[PBEsol] CrBr3 (chromium(III) bromide), 2D slab: electron affinity = 4.61 eV